hydrogen interstitial (H_i) in a-InGaZnO4 quenched at a rate of 270 K/ps, realization no. 5 of the 168-atom cell
functional: HSE06 + transition-state theory with r²SCAN prefactors
remark: a learned potential made the glass; the activation energy is too high, to judge by measurements
log10 of the defect's diffusivity in cm²/s (at 100 °C, Fermi level at the conduction band minimum, with trapping at charge -1): -14.2
log10 of the defect's diffusivity in cm²/s (at 200 °C, Fermi level at the conduction band minimum, with trapping at charge -1): -11.6
log10 of the defect's diffusivity in cm²/s (at 300 °C, Fermi level at the conduction band minimum, with trapping at charge -1): -10.0
log10 of the defect's diffusivity in cm²/s (at 400 °C, Fermi level at the conduction band minimum, with trapping at charge -1): -8.8

hydrogen interstitial defect in a-In-Si-O, In/Si = 5/1, realization no. 1 of the 155-atom cell
functional: HSE06 + transition-state theory with r²SCAN prefactors
remark: a learned potential made the glass; the activation energy is too high, to judge by measurements on In-Ga-Zn oxides
log10 of the defect's diffusivity in cm²/s (charge +1, at 100 °C): -16.7
log10 of the defect's diffusivity in cm²/s (charge +1, at 200 °C): -13.6
log10 of the defect's diffusivity in cm²/s (charge +1, at 300 °C): -11.6
log10 of the defect's diffusivity in cm²/s (charge +1, at 400 °C): -10.2

interstitial H in amorphous In-Si-Zn-O with an In:Si:Zn atomic ratio of 3:1:2, realization no. 6 of the 145-atom cell
functional: HISS + transition-state theory with r²SCAN prefactors
remark: a learned potential made the glass; the activation energy is too high, to judge by measurements on In-Ga-Zn oxides
log10 of the defect's diffusivity in cm²/s (at 100 °C, Fermi level at the conduction band minimum, with trapping at charge -1): -19.1
log10 of the defect's diffusivity in cm²/s (at 200 °C, Fermi level at the conduction band minimum, with trapping at charge -1): -15.2
log10 of the defect's diffusivity in cm²/s (at 300 °C, Fermi level at the conduction band minimum, with trapping at charge -1): -12.8
log10 of the defect's diffusivity in cm²/s (at 400 °C, Fermi level at the conduction band minimum, with trapping at charge -1): -11.1

hydrogen interstitial defect in a-In-Mg-O, In/Mg = 5/1, average over samples
functional: HSE06 (relaxed in HSE06) + transition-state theory with r²SCAN prefactors
remark: a learned potential made the glass; the activation energy is too high, to judge by measurements on In-Ga-Zn oxides
log10 of the defect's diffusivity in cm²/s (charge +1, at 100 °C): -18.2
log10 of the defect's diffusivity in cm²/s (charge +1, at 200 °C): -14.7
log10 of the defect's diffusivity in cm²/s (charge +1, at 300 °C): -12.4
log10 of the defect's diffusivity in cm²/s (charge +1, at 400 °C): -10.8

interstitial H in amorphous In-Hf-Zn-O with an In:Hf:Zn atomic ratio of 3:1:2, realization no. 3 of the 145-atom cell
functional: DD-PBE0 + transition-state theory with r²SCAN prefactors
remark: a learned potential made the glass; the activation energy is too high, to judge by measurements on In-Ga-Zn oxides
log10 of the defect's diffusivity in cm²/s (charge +1, at 100 °C): -18.6
log10 of the defect's diffusivity in cm²/s (charge +1, at 200 °C): -15.0
log10 of the defect's diffusivity in cm²/s (charge +1, at 300 °C): -12.6
log10 of the defect's diffusivity in cm²/s (charge +1, at 400 °C): -11.1

vacant O site in amorphous In–Ga–Zn oxide (In:Ga:Zn = 1:2:1), realization no. 8 of the 171-atom cell
functional: DD-PBE0 + transition-state theory with r²SCAN prefactors
remark: a learned potential made the glass; not checked against measurements; corrected for the glass's own relaxation
log10 of the defect's diffusivity in cm²/s (charge +2, at 100 °C): -20.1
log10 of the defect's diffusivity in cm²/s (charge +2, at 200 °C): -16.2
log10 of the defect's diffusivity in cm²/s (charge +2, at 300 °C): -13.6
log10 of the defect's diffusivity in cm²/s (charge +2, at 400 °C): -11.9

interstitial H in amorphous In-Ga-Zn-O with an In:Ga:Zn atomic ratio of 3:1:2, average over samples
functional: HSE06 (relaxed in HSE06) + transition-state theory with r²SCAN prefactors
remark: a learned potential made the glass; the activation energy is too high, to judge by measurements
log10 of the defect's diffusivity in cm²/s (charge +1, at 100 °C): -17.5
log10 of the defect's diffusivity in cm²/s (charge +1, at 200 °C): -14.1

H interstitial in amorphous In-Ga-Sn-Zn-O with atomic ratio In:Ga:Sn:Zn = 2:1:1:2, realization no. 5 of the 145-atom cell
functional: r²SCAN + transition-state theory
remark: a learned potential made the glass; the activation energy is too high, to judge by measurements on In-Ga-Zn oxides
log10 of the defect's diffusivity in cm²/s (charge +1, at 100 °C): -16.8
log10 of the defect's diffusivity in cm²/s (charge +1, at 200 °C): -13.6
log10 of the defect's diffusivity in cm²/s (charge +1, at 300 °C): -11.5
log10 of the defect's diffusivity in cm²/s (charge +1, at 400 °C): -10.1